CTi (Fm$\bar{3}$m, no. 225), nickel impurity atoms dissolved, rich limits from the elemental reference phases or the onset of spontaneous vacancy formation, neglecting secondary compound phases by optB86b-vdW on r²SCAN geometries (remark: the same calculation in r2SCAN missed its lab check) -> Q (V_C mechanism, equilibrium, Ti-rich, from the most stable site) 2.18 eV, Q (V_C mechanism, equilibrium, C-rich, from the most stable site) 3.63 eV
gaseous B(SMe)3, name: tris(methanethiolato)borane by ωB97X-D3(BJ) -> distance between the central B atom and a coordinating S atom 1.796 Å, θ(S–B–S) 120 degrees
wurtzite AlN alloyed with Zn and Zr at 4.17% and 4.17% of the cation sites, respectively, σ = 0, Al$_{44}$Zn$_2$Zr$_2$N$_{48}$ SQS (one configuration), lowest path found for P reversal of 48 f.u., no constraint on the path by LDA (remark: not checked against measurements) -> polarization reversal barrier 85.9 meV per formula unit
NO over W(110) half covered by a (2×1) O adlayer in threefold hollows, adsorbed as the whole molecule, 0.88 per square nanometre by rev-vdW-DF2 (remark: not checked against measurements) -> E$_{ad}$ (negative values indicate attraction to the surface) -2.91 eV
h-BN monolayer, free-standing, with a 21.8° tilt grain boundary of 5- and 7-membered rings with like-atom N-N bonds, and one Mn atom, at the first-order saddle point of the penetration path by r²SCAN+rVV10 -> out-of-plane position relative to the sheet center plane 2.04 Å, atoms-in-molecules (AIM) charge on Mn 0.46 e, m$_{Hirshfeld}$(Mn) 5.17 μB, total spin moment M$_{tot}$ 5 μB, shortest Mn–N distance d$_{min}$ 2.03 Å, E$_{def}$(sheet) 1.16 eV
the gas-phase dissociation TiCp(NH2)2⁻ → Ti(NH2)2⁻ + Cp by ωB97M-V//ωB97X-D3(BJ) (remark: not checked against measurements) -> reaction energy for dissociation at 0 K 3.79 eV
gas-phase ligand-exchange reaction SiCl$_4$ + SiH$_3$N(CH$_3$)$_2$ → SiCl$_3$N(CH$_3$)$_2$ + SiH$_3$Cl by PW6B95-D3(BJ)//ωB97X-D3(BJ) (remark: not checked against measurements; part of the path wasn't followed, so the barrier may be higher) -> activation enthalpy ΔH‡ at 298 K for the singlet pathway from isolated reactants 62.2 kJ mol⁻¹
conversion of MoH$_2$* and H* to MoH* and H$_2$* on the mixed Mo–N termination of β-Mo$_2$N(001) by rev-vdW-DF2 (remark: this method puts whole depositions too far uphill) -> reaction energy E$_{rxn}$, non-interacting separate adsorbates 0.85 eV
C2 adsorbed at the Si-terminated (011) face of MnP-structured RhSi, with axes b < a < c by rev-vdW-DF2 -> net QTAIM charge on the adsorbate -1.71 e, adsorbate-induced work function change, one adsorbate per 1.58 nm² 0.04 eV, ω$_{max}$ of the adsorbate (harmonic) 1631 cm-1
bare (0001)-oriented ruthenium surface, ordered monolayer of the alcohol C8H18O (R-OH → RO* + ½ H2, R = octyl) by optB88-vdW on rev-vdW-DF2 geometries (remark: this kind of calculation missed its lab check) -> packing density with the lowest energy per molecule among 3.97, 4.54 and 5.29 4.54 molecules/nm²
self-trapped holes (a peroxide at charge +2) in amorphous In-Zn oxide (In:Zn = 1:2), on atoms within a few Å of an O site at the top of the valence band, originally bonded to Zn at 1.91 Å, Zn at 2.00 Å, In at 2.11 Å, Zn at 2.40 Å by HSE06 (relaxed in HSE06) (remark: a learned potential made the glass; not checked against measurements, and a related check on crystals missed; one site in one model) -> E$_{CBM}$ - E(2+/0) 1.25 eV, E$_{CBM}$ - E(2+/+) 1.03 eV, E$_{CBM}$ - E(+/0) 1.47 eV, E(2+/0) - E$_{VBM}$ 0.82 eV, E(2+/+) - E$_{VBM}$ 1.04 eV, E(+/0) - E$_{VBM}$ 0.60 eV
Cu$_2$GaSr (R$\bar{3}$m, no. 166), (10$\bar{1}$0) single crystal, transport along [$\bar{1}$2$\bar{1}$0], fully diffuse surface scattering (p = 0) by r²SCAN + a Boltzmann size-effect model (remark: not checked against measurements; its bulk resistivity comes from a calculation that missed its lab check) -> resistivity of a 5 nm wide square wire at 295 K 24.7 μΩ·cm, resistivity of a 10 nm wide square wire at 295 K 17.0 μΩ·cm, resistivity of a 20 nm wide square wire at 295 K 13.2 μΩ·cm
aluminum-doped tetragonal ZrO$_2$ (space group P42/nmc) with Al on 6.25% of its cation sites and compensating vacancies on 1.56% of its O sites, on a (111) polar-phase template at -1% epitaxial strain, in its own energetically favored orientation, one Zr$_{30}$Al$_2$O$_{63}$ quasirandom configuration by r²SCAN+rVV10 (remark: this method missed its lab check; functionals disagree widely) -> average clamped static dielectric constant 47.1, static ε^S$_{33}$ in the film frame, fourfold axis at ~55° to the film normal 59.3, smallest principal value of ε$_r$^S (static) 19.2, median principal value of the static relative permittivity tensor, constant strain 44.4, maximum principal value of the clamped static dielectric tensor (constant strain) 77.7
Ir(111), with a quarter layer of O in fcc hollows (2×2), S atom (bonded to C, and to Ir of the surface) of intact adsorbed COS, coverage 0.98 per nm² by RPBE ΔSCF on r²SCAN+rVV10 geometries (remark: its lab check passed, but had no case like this; at best metastable, as a reacted form is lower) -> S 2p3/2 BE (vs. E$_F$, one-point calibration to experiment) 161.29 eV
reaction CF$_2$ClBr(g) + e⁻ → CF$_2$Br⁻(g) + Cl(g) by B2GP-PLYP-D3(BJ)//ωB97X-D3(BJ) (remark: not checked against measurements) -> reaction threshold energy from thermochemistry at 0 K 1.12 eV
substrate-free HfO$_2$ film 6 cation layers thick, cut parallel to the (101) plane of the tetragonal P42/nmc crystal, indexed on a 3.6 × 3.6 × 5.2 Å cell, bare, doped with 1 Ta for Hf and 1 N for O per 45 Å² cell, dopants in the middle layers by r²SCAN+rVV10 (remark: not checked against measurements; the doped film is only metastable; the k-mesh can miss a band edge) -> ionization energy of the surface with the higher vacuum level 7.14 eV, ionization potential (IP) at the face with the lower vacuum level 7.11 eV, electron affinity E$_{ea}$ of the termination with the higher vacuum energy 2.93 eV, χ (surface with lower E$_{vac}$) 2.89 eV, computed band-gap energy (counting any surface states) 4.22 eV
aqueous half-reaction [CuF2(H2O)4] + e⁻ ⇌ [CuF2(H2O)2]⁻ + 2 H2O by ωB97M-V/SMD//B3LYP-D4 with 12 explicit outer waters (remark: the method's mean absolute error on like measurements is 0.19 V; a structure keeps a stray imaginary mode) -> standard potential E° vs. SHE 0.01 V
one Y atom on free-standing pristine monolayer 1H-TaS2, where it lands, in a periodic sheet of 48 atoms by rev-vdW-DF2 -> WF, atom side 4.53 eV
amorphous In-Zn mixed oxide with a molar In-to-Zn ratio of 1:1, In atom (bonded to 5 O at 2.03 to 2.21 Å), melt-quench model no. 2, without defects by r²SCAN (remark: such values missed their lab check, which had only other elements; a learned potential made the glass; the sign means little, as η is near 1) -> ¹¹⁵In C_Q 199 MHz, electric field gradient asymmetry parameter 0.98
perovskite compound LaAlO$_3$, (001) film at +3% biaxial strain, space group Imma, pseudocubic axes a ≤ b by GGA-PBEsol (remark: not checked against measurements) -> unit cell parameter a 3.893 Å, b-axis lattice constant 3.893 Å, c-axis lattice constant 3.692 Å, V$_{cell}$/Z 55.95 Å³, average inter-octahedral bond angle at the shared anions 165.9 degrees
L10 PdZn, (001) single crystal, transport along [100], fully diffuse surface scattering (p = 0) by r²SCAN + a Boltzmann size-effect model (remark: not checked against measurements; its bulk resistivity comes from a calculation that missed its lab check) -> resistivity of a 5 nm wide square wire at 295 K 46.9 μΩ·cm, resistivity of a 10 nm wide square wire at 295 K 26.1 μΩ·cm, resistivity of a 20 nm wide square wire at 295 K 15.4 μΩ·cm
a free-standing (101) film of 4 cation layers cut from polar orthorhombic (Pca21) Hf0.5Zr0.5O2, polar axis c, Hf and Zr in alternate planes, with 1 × (OH⁻ added on the positive face and H⁺ added on the negative face) per 37 Å² cell by HSE06 on r²SCAN+rVV10 geometries (remark: not checked against measurements) -> surface formation energy (mean of both faces, relative to the crystal and free H2O at 0 K) 1.17 J/m2, E$_{form}$ from bulk monoclinic P21/c and free molecular H$_2$O at 0 K 735.3 meV per cation, bulk energy of the parent phase with respect to monoclinic P21/c bulk 66.5 meV per cation, reaction energy ΔE per +/− charge pair deposited on the surfaces of the adsorbate-free slab, with H$_2$O as reactant (negative if downhill) -2.416 eV
In-Ga-Zn oxide (amorphous, 2:3:1 metal atomic ratio), In atom (bonded to 5 O at 2.07 to 2.28 Å), melt-quench model no. 2, without defects by r²SCAN (remark: such values missed their lab check, which had only other elements; a learned potential made the glass) -> ¹¹⁵In C_Q 235 MHz, electric field gradient asymmetry parameter 0.51
SiMeCl3 adsorbed on bare C54-TiSi2(001), coverage 0.64 per nm², intact by r²SCAN+rVV10 (remark: the thin slab distorts; the surface is metastable, as it has a lower form; at best metastable, as a reacted form is lower in r2SCAN+rVV10) -> net atoms-in-molecules (Bader) charge on the adsorbate -0.09 e, work function change upon adsorption -0.41 eV
F dopant at the O site of amorphous Ga-Zn-O with cation ratio Ga:Zn = 1:5, E$_F$ − E$_{CBM}$ = 0, vs. ½F$_2$ and ½O$_2$ by HSE06 (relaxed in HSE06) (remark: a learned potential made the glass; not checked against measurements; some of its traps are shallow in r2SCAN, and may ionise in a larger cell) -> site-to-site standard deviation of the formation energy in charge state -1 0.39 eV
HfSiO$_4$ with an amorphous structure, reaction Si-O + H2 → Si-H + H-O of one molecule with one Si-O bond, one scissile bond (1.59 Å, chosen for a low TS), attacked Si center bound to 4 O, leaving-group O to 1 Si and 1 Hf at 103° to the scissile bond by PBE0-D3(BJ) on r²SCAN+rVV10 geometries (remark: the same calculation in r2SCAN+rVV10 missed its lab check on reaction energies; a learned potential made the glass; other bonds change too; the search is unsure in glasses with a metal; the attacked bond doesn't fully break) -> E(product) − E(empty glass) − E(free molecule) 0.41 eV
non-polar orthorhombic (Pbcn) HfO2 with La on 6.25% of the cation sites and Mo on 3.12% of the cation sites, stress-free, one quasi-random Hf29La2MoO64 cell by r²SCAN (remark: not checked against measurements) -> smallest of the three pseudocubic lattice parameters 4.961 Å, intermediate pseudocubic lattice constant 5.236 Å, longest pseudocubic lattice parameter 5.748 Å
TiB2 (P6/mmm), Si on Ti's site by RPBE on r²SCAN geometries (remark: not checked against measurements; may not be converged with the cell's size) -> E$_{sol}$(Si), μ_Si = E$_{bulk}$(Si), μ_Ti = E$_{bulk}$(Ti) 5.88 eV
amorphous Si3N4 with 4.3 NH2 and 4.3 NH per nm², C atom (bonded to 2 H and 2 C; one of 2 alike) of intact adsorbed butanal, coverage 0.86 per nm² by PBEsol ΔSCF on r²SCAN+rVV10 geometries (remark: not checked against measurements; one small patch, and a learned potential made the glass; the surface is metastable, as it has a lower form; at best metastable, as a reacted form is lower) -> core-level C 1s binding-energy shift (relative to C bonded to 2 H and 2 C in gaseous butanal, 1.52 and 1.52 Å from its heavy neighbours) -1.38 eV
a-SiO$_2$ with an OH site density of 4.1 sites/nm², reaction O-[C4H12NSi]* + Mo(NtBu)2(NMe2)2 → O-Mo(NtBu)2(NMe2)* + [C4H12NSi]NMe2 (Mo(NtBu)2(NMe2)2 = bis(tert-butylimido)bis(dimethylamido)molybdenum) at a full inhibitor layer of bis(dimethylamino)dimethylsilane (bound by SiMe2(NMe2)2 + H* → SiC4H12N* + C2H7N; 2.1 per nm²), less one molecule per cell,, 1.45 nm² surface unit cell by rev-vdW-DF2//r²SCAN+rVV10 (remark: not checked against measurements; one patch of a glass that a learned potential made; the reference layer relaxed to a lower form; the slab has a lower form) -> E$_{TS}$ relative to the separated reactants 0.89 eV, activation energy from the adsorbed state 1.70 eV, ΔE, separated reactants → adsorbed products -0.20 eV, reaction energy including product desorption, relative to the separated reactants 0.55 eV
Al(CH3)I2 adsorbed on Mo(111) by optB88-vdW//rev-vdW-DF2 (remark: the same calculation in rev-vdW-DF2 missed its lab check) -> adsorption energy, with more negative values meaning stronger binding -3.93 eV, formation energy w.r.t. Al(s) + CH$_4$(g) + HI(g) + H$_2$(g) -5.44 eV
one Na atom on free-standing graphene with a 21.8° tilt boundary of pentagons and heptagons, at the transition state for passing through by r²SCAN+rVV10 -> atom–sheet distance, measured from the sheet's mid-plane 0.07 Å, atoms-in-molecules (AIM) charge on Na 0.82 e, m$_{Hirshfeld}$(Na) 0.10 μB, total spin moment M$_{tot}$ 1 μB, shortest Na–C distance d$_{min}$ 1.93 Å, E$_{def}$(sheet) 8.42 eV